Relaxed structures from a DFT study of an ordered monolayer of the carboxylic acid C11H5F17O2 (R-COOH → RCOO* + ½ H2, R = 1H,1H,2H,2H-perfluorodecyl) on bare Ir(111)

They can include metastable forms, forms that only their symmetry keeps from distorting, and reference structures, such as a clean host or a free molecule. Many lattices were held, and may come from another functional. Learned potentials proposed many of the starting structures, and made any amorphous part.

A slab (22 C, 34 F, 8 H, 40 Ir and 4 O atoms), relaxed in rev-vdW-DF2 with the first 20 atoms held:
108
Lattice="-8.1328 -4.6954 0 1.3555 -7.0432 0 0 0 42" pbc="T T F"
Ir -6.777 -10.174 1
Ir -5.422 -7.826 1
Ir -2.711 -7.826 1
Ir -6.777 -5.478 1
Ir -4.066 -5.478 1
Ir -1.355 -5.478 1
Ir -5.422 -3.13 1
Ir -2.711 -3.13 1
Ir 0 -3.13 1
Ir -1.355 -0.783 1
Ir -6.777 -8.608 3.213
Ir -4.066 -8.608 3.213
Ir -5.422 -6.261 3.213
Ir -2.711 -6.261 3.213
Ir 0 -6.261 3.213
Ir -6.777 -3.913 3.213
Ir -4.066 -3.913 3.213
Ir -1.355 -3.913 3.213
Ir -2.711 -1.565 3.213
Ir 0 -1.565 3.213
Ir -6.777 -11.731 5.43
Ir -5.425 -9.398 5.434
Ir -6.781 -7.043 5.398
Ir -4.069 -7.037 5.429
Ir -1.359 -7.035 5.431
Ir -2.71 -4.702 5.444
Ir -4.081 -2.358 5.431
Ir -1.361 -2.351 5.403
Ir -5.407 -4.699 5.464
Ir -0.001 -4.712 5.462
Ir -2.706 -7.856 7.596
Ir -5.437 -7.805 7.599
Ir -6.791 -5.529 7.598
Ir -2.697 -3.102 7.603
Ir -0.006 -3.113 7.613
Ir -1.352 -0.811 7.612
Ir -6.773 -10.181 7.651
Ir -4.066 -10.168 7.667
Ir -4.059 -5.495 7.694
Ir -1.361 -5.491 7.678
O -6.583 -10.231 9.727
O -4.296 -10.221 9.756
O -3.824 -5.556 9.813
O -1.54 -5.518 9.776
C -5.446 -10.325 10.303
C -2.673 -5.551 10.371
H -6.807 -5.787 11.398
H -0.316 -0.392 11.512
C -5.489 -10.664 11.763
H -2.514 -7.807 11.912
C -2.631 -5.619 11.885
C -7.427 -5.04 11.922
H -4.162 -7.156 12.12
H -1.599 -5.421 12.211
H -5.832 -3.565 12.181
H -6.136 -9.941 12.282
H -3.288 -4.833 12.293
C -3.103 -7 12.38
F -7.325 -7.717 13.156
F -1.208 -2.11 13.274
C -7.458 -5.36 13.399
C 0.065 -2.047 13.779
C -2.945 -7.117 13.89
F -6.168 -5.32 13.898
F -4.209 -2.442 13.856
F -6.829 -11.435 14.056
F -4.843 -8.514 14.064
F -1.61 -7.048 14.234
C -3.531 -8.451 14.46
F -3.577 -6.07 14.522
F 0.151 -4.692 15.172
F -1.86 -3.768 15.324
C 0.027 -2.318 15.326
F -6.826 -6.935 15.796
C -0.569 -3.698 15.765
F -0.721 -1.338 15.905
C -3.485 -8.644 16.019
F -4.625 -3.975 15.996
F -5.322 -10.17 16.07
F -2.19 -8.524 16.433
C -4.043 -10.029 16.526
F -4.226 -7.649 16.583
F -0.424 -6.294 17.24
C -0.545 -3.917 17.325
F -2.438 -5.368 17.375
F -7.38 -8.553 17.745
C -1.145 -5.283 17.804
F -1.249 -2.909 17.913
F -5.267 -5.542 18.032
C -5.416 -3.154 18.091
F -7.291 -4.641 18.181
F -4.821 -9.201 18.627
C -5.991 -4.531 18.591
F -4.136 -3.035 18.551
F -0.998 -7.883 19.363
F -3.006 -6.996 19.45
C -1.132 -5.483 19.359
C -1.72 -6.851 19.842
F 0.154 -5.417 19.813
F -1.861 -4.495 19.951
F -6.034 -7.127 20.107
C -5.955 -4.718 20.148
F 0.198 -1.371 20.41
F -4.656 -4.723 20.566
F -5.254 -10.725 20.75
C -6.61 -6.043 20.669
F -1.676 -6.879 21.194
F -6.431 -6.103 22.008

A slab (22 C, 34 F, 8 H, 40 Ir and 4 O atoms), relaxed in rev-vdW-DF2 with the first 20 atoms held:
108
Lattice="1.3555 11.7386 0 -5.4218 0 0 0 0 42" pbc="T T F"
Ir -2.711 1.565 1
Ir 0 1.565 1
Ir -4.066 3.913 1
Ir -1.355 3.913 1
Ir -2.711 6.261 1
Ir 0 6.261 1
Ir -4.066 8.608 1
Ir -1.355 8.608 1
Ir -2.711 10.956 1
Ir 0 10.956 1
Ir -4.066 0.782 3.213
Ir -1.355 0.782 3.213
Ir -2.711 3.13 3.213
Ir 0 3.13 3.213
Ir -4.066 5.478 3.213
Ir -1.355 5.478 3.213
Ir -2.711 7.826 3.213
Ir 0 7.826 3.213
Ir -4.066 10.173 3.213
Ir -1.355 10.173 3.213
Ir -4.065 2.341 5.434
Ir -1.345 2.337 5.433
Ir -2.721 4.683 5.433
Ir 0.004 4.686 5.429
Ir -4.069 7.039 5.412
Ir -1.356 7.053 5.436
Ir -2.703 9.386 5.425
Ir 0.004 9.391 5.434
Ir -1.348 11.728 5.435
Ir -0.007 0 5.467
Ir -2.693 1.56 7.6
Ir -1.375 3.935 7.599
Ir -2.715 6.262 7.609
Ir 0.005 6.265 7.61
Ir -4.044 8.582 7.596
Ir -2.72 10.957 7.602
Ir 0 1.577 7.673
Ir -4.07 3.926 7.668
Ir -1.359 8.603 7.661
Ir -0.008 10.953 7.685
O 0.144 1.764 9.777
O -4.135 3.742 9.768
O -1.225 8.742 9.753
O -0.048 10.698 9.806
C -4.672 2.736 10.345
C -0.555 9.655 10.345
H -0.63 7.307 11.656
C -0.301 9.448 11.822
H -3.974 0.613 11.893
C -4.57 2.708 11.851
H 0.796 9.46 11.951
H -3.618 3.186 12.131
H -0.266 0.882 12.265
H 0.05 3.348 12.258
C -0.895 8.131 12.335
C -4.674 1.288 12.411
H -1.995 8.178 12.381
H -0.684 10.315 12.382
F -0.728 5.477 13.329
F -4.408 7.696 13.676
C -0.368 7.797 13.712
F -2.638 10.675 13.777
C -4.345 1.28 13.888
F -3.013 1.619 14.088
C -0.916 6.453 14.282
F -5.109 2.217 14.549
F -2.26 6.606 14.46
F -0.679 8.798 14.606
F 0.843 11.402 14.556
C -3.232 11.637 14.565
F -4.569 5.237 15.316
C -0.267 5.955 15.627
F -1.753 4.101 15.655
F -3.4 9.218 16.015
F -1.33 11.317 15.95
C -2.679 11.494 16.026
F 0.098 7.031 16.376
C -1.224 5.051 16.485
F -4.287 0.909 16.704
C -3.291 10.301 16.84
F -2.23 5.828 16.986
F 0.382 3.443 17.221
F 0.89 10.67 17.262
C -0.521 4.345 17.699
F -1.38 9.138 17.66
F -2.338 2.804 17.915
C -2.432 9.89 18.092
F 0.141 5.299 18.418
F -3.949 8.098 18.498
C -1.502 3.583 18.662
F -1.956 11.021 18.692
F -0.291 1.559 19.048
C -3.238 9.062 19.155
F -2.249 4.497 19.35
F -1.577 7.408 19.643
C -0.773 2.657 19.697
F -4.106 9.899 19.796
C -2.345 8.366 20.236
F 0.269 3.34 20.256
F -2.789 1.547 20.373
F -1.528 9.304 20.802
C -1.678 2.141 20.863
F -4.011 6.763 20.897
C -3.135 7.666 21.393
F -0.976 1.23 21.575
F -2.039 3.145 21.689
F -3.807 8.563 22.143
F -2.246 7.021 22.182

A slab (22 C, 34 F, 8 H, 40 Ir and 4 O atoms), relaxed in rev-vdW-DF2 with the first 20 atoms held:
108
Lattice="-8.1328 -4.6954 0 1.3555 -7.0432 0 0 0 42" pbc="T T F"
Ir -6.777 -10.174 1
Ir -5.422 -7.826 1
Ir -2.711 -7.826 1
Ir -6.777 -5.478 1
Ir -4.066 -5.478 1
Ir -1.355 -5.478 1
Ir -5.422 -3.13 1
Ir -2.711 -3.13 1
Ir 0 -3.13 1
Ir -1.355 -0.783 1
Ir -6.777 -8.608 3.213
Ir -4.066 -8.608 3.213
Ir -5.422 -6.261 3.213
Ir -2.711 -6.261 3.213
Ir 0 -6.261 3.213
Ir -6.777 -3.913 3.213
Ir -4.066 -3.913 3.213
Ir -1.355 -3.913 3.213
Ir -2.711 -1.565 3.213
Ir 0 -1.565 3.213
Ir -5.419 -9.395 5.435
Ir -1.37 -7.053 5.431
Ir -6.778 -7.043 5.394
Ir -4.068 -7.048 5.44
Ir 1.354 -7.037 5.419
Ir -2.721 -4.704 5.433
Ir 0.007 -4.708 5.427
Ir -1.364 -2.352 5.405
Ir -2.724 -9.391 5.475
Ir -5.411 -4.693 5.459
Ir -5.466 -7.808 7.592
Ir -6.796 -5.522 7.589
Ir -1.331 -5.467 7.593
Ir -2.68 -3.129 7.612
Ir -0.007 -3.125 7.618
Ir -1.35 -0.806 7.607
Ir -6.785 -10.178 7.656
Ir -4.077 -10.176 7.666
Ir -2.698 -7.818 7.683
Ir -4.052 -5.484 7.685
O -6.602 -10.31 9.744
O -4.316 -10.287 9.748
O -2.742 -7.593 9.786
O -3.905 -5.63 9.793
C -5.458 -10.44 10.301
C -3.262 -6.577 10.362
H -6.746 -5.982 11.357
H -0.269 -0.624 11.452
C -5.473 -10.862 11.742
C -3.069 -6.476 11.863
C -7.388 -5.252 11.877
H -2 -6.251 12.036
H -2.908 -8.63 12.091
H -5.808 -3.769 12.14
H -3.659 -5.631 12.246
H -6.117 -10.17 12.305
H -4.533 -7.975 12.421
C -3.454 -7.791 12.549
F -7.16 -7.926 13.139
F -1.1 -2.442 13.189
C -7.441 -5.581 13.356
C 0.149 -2.299 13.731
F -6.168 -5.476 13.889
C -3.157 -7.784 14.04
F 1.255 -7.001 13.993
F -4.342 -3.096 14.135
F -1.799 -7.672 14.264
F -4.998 -9.218 14.392
C -3.669 -9.098 14.718
F -3.754 -6.708 14.659
F 0.255 -4.942 15.116
F -1.774 -4.062 15.286
C 0.084 -2.57 15.282
C -0.482 -3.967 15.719
F -6.781 -7.142 15.775
F -0.708 -1.615 15.845
C -3.557 -9.219 16.275
F -4.591 -4.533 16.337
F -5.328 -10.827 16.402
F -2.25 -9.044 16.633
F -4.307 -8.224 16.827
C -5.407 -3.564 16.839
F -0.209 -6.563 17.206
F -2.27 -5.743 17.313
C -0.448 -4.194 17.28
F -7.289 -8.778 17.709
C -0.988 -5.588 17.756
F -1.196 -3.219 17.87
F -5.197 -6.064 18.379
C -5.418 -3.678 18.407
F -7.241 -5.223 18.568
F -4.871 -9.745 18.908
C -5.935 -5.066 18.943
F -4.146 -3.484 18.867
F -0.77 -8.18 19.308
C -0.984 -5.784 19.314
F -2.805 -7.359 19.423
C -1.52 -7.173 19.799
F 0.292 -5.661 19.784
F -1.762 -4.826 19.895
F -6.061 -7.627 20.459
C -5.852 -5.229 20.501
F -4.54 -5.282 20.87
F 0.25 -1.775 20.882
F -1.458 -7.203 21.149
C -6.545 -6.518 21.061
F -6.439 -4.158 21.111
F -6.291 -6.595 22.386

A slab (11 C, 17 F, 4 H, 24 Ir and 2 O atoms), relaxed in rev-vdW-DF2 with the first 12 atoms held:
58
Lattice="-1.3555 7.0432 0 -5.4218 0 0 0 0 42" pbc="T T F"
Ir -5.422 1.565 1
Ir -2.711 1.565 1
Ir -4.066 3.913 1
Ir -1.355 3.913 1
Ir -5.422 6.261 1
Ir -2.711 6.261 1
Ir -4.066 0.782 3.213
Ir -1.355 0.782 3.213
Ir -5.422 3.13 3.213
Ir -2.711 3.13 3.213
Ir -4.066 5.478 3.213
Ir -1.355 5.478 3.213
Ir -4.069 2.344 5.4
Ir -1.355 2.346 5.402
Ir -5.42 4.708 5.44
Ir -2.709 4.706 5.435
Ir -4.066 7.037 5.439
Ir -1.357 7.024 5.468
Ir -5.421 1.588 7.603
Ir -2.709 1.602 7.593
Ir -4.068 3.867 7.601
Ir -1.352 3.879 7.608
Ir -2.716 6.246 7.662
Ir -5.417 6.251 7.67
O -2.918 6.264 9.749
O -5.202 6.35 9.767
C -4.054 6.387 10.324
F -4.491 3.702 11.82
C -4.005 6.669 11.807
H -2.096 0.575 11.915
H -2.379 5.228 12.081
H -5.024 6.831 12.181
C -3.267 5.597 12.622
C -4.162 4.418 12.953
F -2.484 2.784 13.338
F -5.358 4.861 13.5
H -2.924 6.032 13.569
F -5.04 1.637 13.654
C -3.506 3.437 13.981
C -4.452 2.377 14.646
F -2.814 0.66 14.934
F -2.964 4.191 14.988
F -5.422 3.037 15.342
F -6.63 6.637 15.426
C -3.73 1.393 15.643
C -4.691 0.383 16.378
F -3.071 2.127 16.581
F -4.327 5.819 16.798
F -0.244 1.077 17.033
F -1.473 4.702 17.21
C -5.325 6.506 17.43
C -6.26 5.467 18.142
F -3.42 0.255 18.396
F -4.653 3.697 18.441
F -1.772 6.14 18.875
C -5.525 4.481 19.113
F -1.036 3.688 19.689
F -4.861 5.147 20.081

A slab (11 C, 17 F, 4 H, 24 Ir and 2 O atoms), relaxed in rev-vdW-DF2 with the first 12 atoms held:
58
Lattice="-1.3555 7.0432 0 -5.4218 0 0 0 0 42" pbc="T T F"
Ir -5.422 1.565 1
Ir -2.711 1.565 1
Ir -4.066 3.913 1
Ir -1.355 3.913 1
Ir -5.422 6.261 1
Ir -2.711 6.261 1
Ir -4.066 0.782 3.213
Ir -1.355 0.782 3.213
Ir -5.422 3.13 3.213
Ir -2.711 3.13 3.213
Ir -4.066 5.478 3.213
Ir -1.355 5.478 3.213
Ir -5.42 0.013 5.439
Ir -2.709 0.011 5.436
Ir -4.066 2.342 5.439
Ir -5.425 4.693 5.401
Ir -2.71 4.694 5.402
Ir -1.358 2.329 5.467
Ir -1.355 3.936 7.603
Ir -4.065 3.95 7.592
Ir -5.423 6.216 7.601
Ir -2.708 6.227 7.608
Ir -5.418 1.556 7.664
Ir -2.717 1.552 7.663
O -2.926 1.587 9.754
O -5.211 1.662 9.755
C -4.066 1.71 10.319
F -5.842 6.03 11.717
C -4.043 2.002 11.8
H -3.444 2.921 11.925
H -5.065 2.213 12.138
H -2.471 0.523 12.162
C -3.39 0.897 12.643
C -5.673 6.761 12.874
F -0.16 0.144 13.262
F -1.271 4.051 13.454
F -4.039 5.165 13.53
H -3.11 1.309 13.622
C -5.159 5.807 13.998
C -6.153 4.719 14.521
F -4.902 2.693 14.695
F -4.807 6.584 15.072
F -1.734 5.328 15.211
C -5.476 3.662 15.474
F -2.2 2.667 15.779
F -4.509 4.267 16.217
F -0.81 0.619 16.263
C -1.057 2.976 16.462
C -0.494 1.65 17.096
F -4.558 1.737 17.184
F -1.353 3.86 17.455
F -3.036 6.08 18.291
C -1.041 1.338 18.529
F -2.378 1.605 18.579
F -6.346 6.5 18.764
C -2.203 6.894 18.973
F -5.816 2.135 19.426
F -2.481 6.789 20.29

A slab (11 C, 17 F, 4 H, 24 Ir and 2 O atoms), relaxed in rev-vdW-DF2 with the first 12 atoms held:
58
Lattice="-1.3555 7.0432 0 -5.4218 0 0 0 0 42" pbc="T T F"
Ir -5.422 1.565 1
Ir -2.711 1.565 1
Ir -4.066 3.913 1
Ir -1.355 3.913 1
Ir -5.422 6.261 1
Ir -2.711 6.261 1
Ir -4.066 0.782 3.213
Ir -1.355 0.782 3.213
Ir -5.422 3.13 3.213
Ir -2.711 3.13 3.213
Ir -4.066 5.478 3.213
Ir -1.355 5.478 3.213
Ir -4.067 2.342 5.401
Ir -1.355 2.344 5.404
Ir -5.422 4.705 5.437
Ir -2.71 4.706 5.434
Ir -4.066 7.036 5.443
Ir -1.354 7.024 5.467
Ir -5.421 1.587 7.606
Ir -2.711 1.6 7.6
Ir -4.071 3.865 7.596
Ir -1.356 3.879 7.607
Ir -5.419 6.25 7.671
Ir -2.719 6.253 7.658
O -2.919 6.228 9.743
O -5.203 6.208 9.773
C -4.054 6.163 10.328
C -4.018 5.918 11.817
F -2.402 1.736 11.921
H -3.886 4.827 11.932
H -1.99 6.699 11.881
H -4.997 6.168 12.249
C -2.872 6.635 12.537
F -5.191 1.899 12.733
C -1.929 0.978 12.98
F -6.036 4.14 13.324
H -2.593 6.084 13.447
C -0.775 1.767 13.647
F -2.947 0.876 13.912
C -1.125 3.214 14.195
F -2.474 3.4 14.233
F -0.324 0.99 14.684
F -5.176 5.716 15.298
F -4.646 3.131 15.618
C -5.96 3.496 15.625
F -1.884 5.449 15.883
C -6.033 4.992 16.078
F -1.227 2.741 16.532
F -4.764 0.509 17.28
F -3.987 6.93 17.384
C -5.649 5.227 17.587
F -4.604 4.415 17.923
C -5.235 6.708 17.888
F -1.302 4.9 18.362
C -3.844 0.04 19.406
F -3.285 1.264 19.533
F -5.09 0.08 19.924
F -4.459 6.189 20.099

A slab (11 C, 17 F, 4 H, 28 Ir and 2 O atoms), relaxed in rev-vdW-DF2 with the first 14 atoms held:
62
Lattice="-5.4218 -4.6954 0 1.3555 -7.0432 0 0 0 42" pbc="T T F"
Ir -4.066 -10.174 1
Ir -2.711 -7.826 1
Ir 0 -7.826 1
Ir -4.066 -5.478 1
Ir -1.355 -5.478 1
Ir -2.711 -3.13 1
Ir 0 -3.13 1
Ir -4.066 -8.608 3.213
Ir -1.355 -8.608 3.213
Ir -2.711 -6.261 3.213
Ir 0 -6.261 3.213
Ir -4.066 -3.913 3.213
Ir -1.355 -3.913 3.213
Ir 0 -1.565 3.213
Ir -2.708 -9.379 5.446
Ir -1.359 -7.053 5.431
Ir -4.063 -7.046 5.437
Ir -5.404 -4.706 5.441
Ir -2.718 -4.703 5.435
Ir 0 -4.704 5.405
Ir -1.355 -2.351 5.412
Ir -4.075 -10.174 7.615
Ir 0.007 -7.834 7.614
Ir -1.32 -5.467 7.604
Ir -0.027 -3.152 7.604
Ir -2.698 -3.125 7.615
Ir -2.703 -7.828 7.676
Ir -4.062 -5.474 7.672
O -2.824 -7.646 9.775
O -3.956 -5.659 9.763
C -3.417 -6.665 10.338
F -0.575 -6.177 11.482
C -3.57 -6.716 11.84
H -4.449 -7.36 12.031
H -2.031 -8.236 12.128
H -3.826 -5.712 12.196
C -2.379 -7.304 12.599
C -1.201 -6.348 12.698
F -3.598 -10.512 12.891
F -1.624 -5.094 13.107
F -1.025 -1.017 13.286
H -2.701 -7.536 13.624
C -0.146 -6.854 13.736
C 1.087 -5.934 14.037
F 0.643 -4.692 14.397
F -2.828 -2.924 14.448
F -4.23 -5.323 14.779
F -0.813 -7.062 14.917
C -4.75 -4.126 15.188
C -3.563 -3.169 15.57
F -0.653 -2.577 15.942
F -2.734 -9.035 16.023
F -4.134 -11.368 16.315
F -2.084 -4.923 16.26
C -2.607 -3.736 16.686
C -1.414 -2.79 17.056
F -0.549 -8.642 17.502
F 0.109 -4.504 17.803
F -3.337 -3.956 17.819
C -0.451 -3.33 18.166
F -4.886 -7.114 18.341
F -1.1 -3.497 19.337

A slab (11 C, 17 F, 4 H, 28 Ir and 2 O atoms), relaxed in rev-vdW-DF2 with the first 14 atoms held:
62
Lattice="-5.4218 -4.6954 0 1.3555 -7.0432 0 0 0 42" pbc="T T F"
Ir -4.066 -10.174 1
Ir -2.711 -7.826 1
Ir 0 -7.826 1
Ir -4.066 -5.478 1
Ir -1.355 -5.478 1
Ir -2.711 -3.13 1
Ir 0 -3.13 1
Ir -4.066 -8.608 3.213
Ir -1.355 -8.608 3.213
Ir -2.711 -6.261 3.213
Ir 0 -6.261 3.213
Ir -4.066 -3.913 3.213
Ir -1.355 -3.913 3.213
Ir 0 -1.565 3.213
Ir -2.71 -9.393 5.413
Ir -4.07 -7.052 5.43
Ir -1.338 -7.054 5.44
Ir -2.708 -4.701 5.404
Ir 0.003 -4.683 5.447
Ir -1.35 -2.35 5.444
Ir -0.006 -0.006 5.435
Ir -4.055 -10.164 7.615
Ir -2.706 -7.833 7.615
Ir -4.029 -5.465 7.598
Ir -1.365 -5.479 7.618
Ir -2.739 -3.152 7.611
Ir 0 -7.823 7.673
Ir 0.002 -3.133 7.68
O 0.216 -7.939 9.764
O -0.031 -2.894 9.774
C -0.459 -1.822 10.326
H -3.527 -5.593 10.888
H -3.465 -7.209 11.63
C -3.892 -6.199 11.736
C -0.013 -1.573 11.744
F -1.261 -5.032 12.075
H -0.455 -0.629 12.088
H -0.356 -2.388 12.398
C -3.382 -5.561 13.008
F -3.735 -4.222 13.042
F -1.483 -6.97 13.139
C -1.83 -5.644 13.166
F -4.486 -9.24 13.623
F -3.958 -6.161 14.109
F -1.513 -3.642 14.406
C -1.246 -4.984 14.465
F 0.604 -6.489 14.652
C 0.303 -5.159 14.67
F -2.412 -8.735 15.172
F -1.88 -5.516 15.547
C 0.836 -4.561 16.028
F 0.474 -3.248 16.099
C -3.031 -9.353 16.221
F -4.034 -3.629 16.233
F -0.256 -8.322 16.761
F 0.245 -5.243 17.052
C -2.504 -8.694 17.543
F -2.774 -7.357 17.517
C -0.965 -8.847 17.784
F -1.979 -3.102 17.938
F -3.136 -9.254 18.614
F -0.647 -8.181 18.917

A slab (11 C, 17 F, 4 H, 28 Ir and 2 O atoms), relaxed in rev-vdW-DF2 with the first 14 atoms held:
62
Lattice="-5.4218 -4.6954 0 1.3555 -7.0432 0 0 0 42" pbc="T T F"
Ir -4.066 -10.174 1
Ir -2.711 -7.826 1
Ir 0 -7.826 1
Ir -4.066 -5.478 1
Ir -1.355 -5.478 1
Ir -2.711 -3.13 1
Ir 0 -3.13 1
Ir -4.066 -8.608 3.213
Ir -1.355 -8.608 3.213
Ir -2.711 -6.261 3.213
Ir 0 -6.261 3.213
Ir -4.066 -3.913 3.213
Ir -1.355 -3.913 3.213
Ir 0 -1.565 3.213
Ir -2.694 -9.404 5.448
Ir -4.079 -7.058 5.441
Ir -1.359 -7.045 5.404
Ir -5.42 -4.699 5.411
Ir -2.71 -4.692 5.434
Ir 0.003 -4.69 5.433
Ir -1.353 -2.353 5.437
Ir -4.064 -10.193 7.616
Ir -2.703 -7.821 7.614
Ir 0 -7.795 7.603
Ir -4.073 -5.482 7.614
Ir -1.358 -5.518 7.603
Ir -2.714 -3.134 7.681
Ir 0.006 -3.139 7.67
O -0.204 -3.18 9.759
O -2.487 -3.104 9.778
C -1.339 -3.118 10.339
F -3.72 -6.889 11.595
C -1.338 -3.038 11.847
H 0.362 -4.411 11.972
H -1.53 -1.985 12.118
H -2.212 -3.603 12.206
C -0.069 -3.564 12.528
C -4.388 -7.232 12.746
F -1.339 -6.768 12.952
F -2.859 -8.963 13.298
F -4.914 -6.06 13.264
H -0.348 -3.927 13.527
C -3.338 -7.767 13.774
C -2.102 -6.855 14.085
F -2.541 -5.602 14.41
F 0.738 -6.183 14.509
F -0.677 -8.596 14.866
F -4.005 -8.004 14.948
C -1.184 -7.386 15.255
C 0.006 -6.433 15.632
F -3.857 -3.511 15.968
F -0.52 -5.257 16.089
F 0.127 -1.148 16.314
F -1.934 -7.56 16.379
C 0.97 -7.001 16.741
C -3.252 -10.752 17.092
F -3.734 -9.553 17.53
F 0.249 -7.214 17.881
F -3.122 -5.444 17.862
C -3.638 -4.242 18.198
F -2.62 -3.358 18.322
F -4.267 -4.348 19.386
